DFT results

| Crystal | Symmetry | System | Functional | Remark | Surface energy [J/m2] |
|---|---|---|---|---|---|
| LiNi$_{2}$Si(110) surface | Fm$\bar{3}$m | 5.8 Å thick film | DFT-PBEsol | - | 1.55 |
| Ca$_{2}$Ga$_{2}$SrZn$_{2}$(11$\bar{2}$0) surface | R$\bar{3}$m | 4.5 Å thick film | DFT-r2SCAN | - | 0.73 |
| Au$_{6}$CrPd$_{2}$(010) surface | C2/m | 4.0 Å thick film | DFT-PBEsol | not the ground state | 1.50 |
| BiCsNa$_{2}$(10$\bar{1}$1) surface | P$\bar{3}$m1 | 8.9 Å thick film | PET-OMAD-S (machine-learned potential) | - | 0.29 |
| Ag$_{2}$InSSe$_{2}$(010) surface | Cc | 6.2 Å thick film | DFT-r2SCAN | - | 0.44 |
| AlCo$_{3}$(110) surface | Fm$\bar{3}$m | 7.9 Å thick film | DFT-HSE06 | doubtful: it includes the strain energy of another functional's geometry | 1.84 |
| CSi$_{2}$(100) surface | I$\bar{4}$m2 | 4.9 Å thick film | r2SCAN+rVV10 | - | 2.02 |
| B$_{2}$Ba$_{2}$MnO$_{6}$(010) surface | C2/m | 8.0 Å thick film | HISS | not the ground state; doubtful: it includes the strain energy of another functional's geometry | 0.93 |
| AgIrLa$_{2}$(11$\bar{2}$0) surface | R$\bar{3}$m | 12.6 Å thick film | DFT-PBEsol | - | 1.00 |
| Ba$_{2}$InMg$_{6}$(100) surface | C2/m | 15.9 Å thick film | DFT-PBEsol | - | 0.52 |
| Au$_{5}$In$_{2}$(110) surface | C2/c | 9.6 Å thick film | HISS | doubtful: it includes the strain energy of another functional's geometry | 0.80 |
| CuRhTi(110) surface | I4mm | 6.7 Å thick film | DFT-HSE06 | doubtful: it includes the strain energy of another functional's geometry | 1.98 |